DFT results

formula	space group	case	functional	remark	result
product adduct in the gas-phase ligand-exchange reaction of IrCl3 with BH3 to give IrHCl2 and BH2Cl	-	spin triplet	PBE0-D3(BJ)//ωB97X-D3(BJ)	not checked against measurements; strong spin-orbit coupling is left out	enthalpy at 298 K relative to the separated reactants -189.7 kJ/mol
free-standing 1T-SnS2 monolayer with Ge at the Sn site	-	-	r²SCAN+rVV10	not checked against measurements	formation energy when neutral (from diamond-structure Ge and α-Sn) 0.90 eV
unsaturated bond on a Ga atom bonded to three N atoms, close to the interface of SiO2 on the polar faces of Al0.25Ga0.75N	-	0.6 Å into the Al0.25Ga0.75N from interface 1, the metal face, (0001), of Al0.25Ga0.75N against SiO2, total charge 0, reaction: Ga• + HCl → Ga-Cl + H	r²SCAN+rVV10	one path at one site in one model; the released atom ends up bonded, not free; an end point may not be fully relaxed; may include a change elsewhere in the stack; the path dips below its start; not checked against measurements	reaction energy (final less initial state) -0.51 eV
surface reaction CH3C(CH)C(CH2)CH3_ads → CH3C(C)C(CH2)CH3_ads + H_ads on single-crystal Ru(0001)	-	-	optB88-vdW//rev-vdW-DF2	the same calculation in rev-vdW-DF2 missed its lab check	activation barrier from the adsorbed reactant 0.27 eV
free monolayer of h-BN	-	one impact of a neutral 75 eV Ar atom, incident along the normal, aimed at a point 0.1 Å from the highest B atom, on a line that passes 0.10 Å from B at the top and 1.38 Å from N at the top, slab at 0 K, at the moment of the greatest force on the projectile	RPBE on r²SCAN geometries	not checked against measurements; one trajectory, not a mean	potential energy (relative to the slab at rest and the projectile far away) 30.38 eV
zinc blende ZnSe	F-43m, cubic	Fe_Zn center, growth conditions chosen to minimise the dopant's formation energy, chemical potentials of -0.28 eV (Fe) and -1.15 eV (Zn) referenced to the elements	r²SCAN with HSE06 band edges	not checked against measurements	formation energy with Fermi level at valence band top (charge +1) -0.43 eV; formation energy with Fermi level at valence band top (charge 0) 0.33 eV; formation energy with Fermi level at valence band top (charge -1) 2.71 eV; formation energy with Fermi level in mid gap 0.33 eV
elementary step cyclo[CH(SiI2)CHCHCHCH]_ads → Cp_ads + SiI2_ads at the silicon-terminated NbSi2(10-12) surface	-	-	optB88-vdW//rev-vdW-DF2	not checked against measurements; a bond is so stretched that an adsorbate may be little more than its pieces; the surface itself rearranges	reaction energy (each species adsorbed separately) 0.35 eV
BF adsorbed on Mo(321) precovered with 23.4 B per nm²	-	1.11 nm² cell	rev-vdW-DF2	this method missed its lab check on clean surfaces; the layer has a lower arrangement that the search missed	formation energy (against BH3(g), HF(g) and H2(g)) -2.53 eV; change in adsorption energy from the clean surface (positive if weaker) 0.27 eV